Calculated properties

r2SCAN meta-GGA predicts that Zn₂GaCr₃Se₈ (R3̄m) (calculated at 300 K) has a lattice thermal conductivity (κ_l) along [100] of 7.9 W m⁻¹ K⁻¹, a lattice contribution to the b-axis thermal conductivity of 7.9 W m⁻¹ K⁻¹ and a κ_L along c of 7.5 W m⁻¹ K⁻¹.
r²SCAN+rVV10 gives AgCrP₂Se₆ (C2) a magnetic moment of 0.30 μB/atom.
DFT (PBEsol) gives Hf₅Te₄ (I4/m) an ω_p (E ∥ a) of 2.5 eV and a c-axis plasma frequency of 3.1 eV.
r²SCAN+rVV10 predicts that ordered Hf₀.₂₅Zr₀.₇₅S₂ (R3̄m) (calculated at 300 K) has a median speed of the phonons responsible for heat conduction along the hardest heat-flow direction of 1.6 km s⁻¹ and a τ_median of heat carriers along the axis of smallest κ of 39 ps.